Simulation summary

## CuAlSeS in Cm
HSE06 hybrid DFT results
alloy formation enthalpy from the P3m1 parent compounds CuAlSe2 and CuAlS2: 16.11 meV/atom